Computed values

When LiInTeSe (I212121) is calculated with r2SCAN+rVV10, the bulk modulus is 32 GPa.